First-principles data

1. (-111) facet of monoclinic HfO2 hydroxylated to 2.3 terminal and 2.3 bridging OH sites per nm², band of the bend of OH bonded to two Hf (the higher in wavenumber of 2 such; one mode per cell) at the reacting site after the step O-H* + ZrCl4 → O-ZrCl3* + HCl, in-plane cell area of 1.3 nm²: r2SCAN+rVV10 (remark: such values missed their lab check in r2SCAN+rVV10; the product may have lower forms) harmonic vibrational frequency 1088 cm-1, harmonic wavenumber ν̃ of the deuterated analogue (D instead of H) 788 cm-1
2. SiO2 (amorphous, surface OH: 4.1 nm⁻²), band of the bend of OH bonded to Si (mixed with the Si-O stretch of OH bonded to Si; motion of the slab's own bonds; the 2nd highest in wavenumber of 3 such; one mode per cell) at the reacting site before the step O-H* + (O)2Hf(C5H5)(NMe2)* → (O)3Hf(C5H5)* + HNMe2 (earlier: HfCp(NMe2)3 binds at O-H and loses NMe2 as HNMe2, then the grafted group loses NMe2 as HNMe2 to another O-H), in-plane cell area of 1.5 nm²: r2SCAN+rVV10 (remark: such values missed their lab check in r2SCAN+rVV10; one small patch, and a learned potential made the glass) harmonic vibrational frequency 1061 cm-1
3. bare Ru(0001), band of the skeletal bend at N bonded to two C and two Ru (mixed with the rock of CH3 bonded to N; the higher in wavenumber of 2 such; one mode per cell) at the reacting site before the step SiMe3* → SiMe2* + Me* (earlier: SiMe3(NMe2) dissociates at its bond to NMe2), 1.0 nm² cell: r2SCAN+rVV10 (remark: such values missed their lab check in r2SCAN+rVV10) harmonic vibrational frequency 511 cm-1, harmonic wavenumber ν̃ of the deuterated analogue (D instead of H) 434 cm-1
4. InGaZnO4 (amorphous, surface OH: 6.9 nm⁻²), gain peak (mostly the antisymmetric deformation of CH3 bonded to Al) in the infrared difference spectrum (after less before, reacting groups only, field normal to the surface, 20 cm-1 line width) of the step O-H* + AlMe3 → O-AlMe2* + CH4, in-plane cell area of 1.2 nm²: r2SCAN+rVV10 (remark: such values missed their lab check in r2SCAN+rVV10; one small patch, and a learned potential made the glass; the product may have lower forms) harmonic vibrational frequency 1450 cm-1
5. bare (111)-oriented Ir, band of the antisymmetric C-H stretch of CH3 bonded to N (2 modes per cell) at the reacting site before the step NMe2* + H* → HNMe2 (earlier: HNMe2 dissociates at a bond to H), in-plane cell area of 1.0 nm²: r2SCAN+rVV10 (remark: such values missed their lab check in r2SCAN+rVV10) intensity-weighted mean harmonic frequency 3067 cm-1, anharmonic vibrational frequency in the Morse approximation 2917 cm-1, harmonic wavenumber ν̃ of the deuterated analogue (D instead of H) 2275 cm-1